DFT results

crystal & system & theory & remark & length of the shortest adsorbate-to-surface F-Ga bond [Å] & largest Δr(W–F) upon adsorption [Å] \\
\hline
WF6 adsorbed on bare GaSb(110) & coverage 0.63 per nm², intact & r²SCAN+rVV10 & the gap nearly closes, so it's sensitive to the cell and method & 2.35 & 0.056 \\